When Ca on Ga's site next to Cl on O's site in β-Ga2O3 (C2/m) (charge +1, spin 1/2, on the O site with 3 Ga at a mean 1.91 Å and the Ga site with 6 O at a mean 2.00 Å, about C1 symmetry, nucleus: Ga with 4 O at 1.83 to 1.87 Å, 4.32 Å from the atom with the most spin) is calculated with DD-PBE0 on HSE06 geometries (remark: the isotropic part lacks core polarization), the isotropic hyperfine parameter a(⁶⁹Ga) is -4.63 MHz and the axial hyperfine coupling constant b of ⁶⁹Ga (with A∥ = a + 2b) is 1.41 MHz. When Ga on As's site next to S on As's site in zinc-blende GaAs (F-43m) (charge 0, spin 1/2, about C1 symmetry, nucleus: Ga with 3 As at 2.44 to 2.48 Å and 1 Ga at 2.52 Å, 2.52 Å from the atom with the most spin) is calculated with DD-PBE0 on HSE06 geometries (remark: sensitive to the k-mesh; the isotropic part lacks core polarization), the isotropic hyperfine parameter a(⁶⁹Ga) is 395 MHz and the axial hyperfine coupling constant b of ⁶⁹Ga (with A∥ = a + 2b) is 55.0 MHz. We ran HSE06 hybrid DFT on Ga on Hf's site next to Ta on Hf's site in HfZrO4 (Pc) (polar orthorhombic phase, Hf and Zr in alternate (001) planes, charge +1, spin 1/2, about C1 symmetry, nucleus: Ga with 6 O at 1.97 to 2.05 Å, part of the defect, 2.02 Å from the atom with the most spin) (remark: a lower, rearranged state exists; the isotropic part lacks core polarization) and found that its isotropic hyperfine parameter a(⁶⁹Ga) is -82.8 MHz and its axial hyperfine coupling constant b of ⁶⁹Ga (with A∥ = a + 2b) is 0.87 MHz. We ran HSE06 hybrid DFT on the As–Sc complex (As$_\text{N}$–Sc$_\text{Ga}$) in wurtzite gallium(III) nitride (charge +2, spin 1, about Cs symmetry, nucleus: Ga with 3 N at 1.89 to 1.91 Å and 1 As at 2.41 Å, 2.41 Å from the atom with the most spin, mean of 2 alike) (remark: the isotropic part lacks core polarization) and found that its isotropic hyperfine parameter a(⁶⁹Ga) is -80.7 MHz and its axial hyperfine coupling constant b of ⁶⁹Ga (with A∥ = a + 2b) is 14.7 MHz. We ran PBEsol on HSE06 geometries on the Ga–Si complex (Ga$_\text{Zr}$–Si$_\text{Zr}$) in monoclinic zirconium oxide (P2$_{1}$/c) (charge 0, spin 1/2, about C1 symmetry, nucleus: Ga with 6 O at 1.92 to 2.10 Å, part of the defect, 4.93 Å from the atom with the most spin) (remark: a lower, rearranged state exists; the isotropic part lacks core polarization) and found that its isotropic hyperfine parameter a(⁶⁹Ga) is 1.45 MHz and its axial hyperfine coupling constant b of ⁶⁹Ga (with A∥ = a + 2b) is 0.26 MHz. We ran DD-PBE0 on HSE06 geometries on Ti on Ga's site in zinc-blende GaP (F-43m) (charge 0, spin 1/2, about D2 symmetry, nucleus: Ga with 4 P at 2.36 to 2.37 Å, 3.88 Å from the atom with the most spin, mean of 4 alike) (remark: the isotropic part lacks core polarization) and found that its isotropic hyperfine parameter a(⁶⁹Ga) is 2.53 MHz and its axial hyperfine coupling constant b of ⁶⁹Ga (with A∥ = a + 2b) is -0.46 MHz. We ran HSE06 hybrid DFT on the N–N complex (N$_\text{O}$–N$_\text{O}$) in InGaZnO$_{4}$ (IGZO) (P2/m) (Ga and Zn ordered in rows, charge +1, spin 1/2, on the O site with 2 Ga and 2 Zn at a mean 1.99 Å and the O site with 2 Ga and 2 Zn at a mean 1.99 Å, about C2h symmetry, nucleus: Ga with 5 O at 1.88 to 2.16 Å, 3.55 Å from the atom with the most spin, mean of 4 alike) (remark: the isotropic part lacks core polarization) and found that its isotropic hyperfine parameter a(⁶⁹Ga) is -2.99 MHz and its axial hyperfine coupling constant b of ⁶⁹Ga (with A∥ = a + 2b) is 0.33 MHz.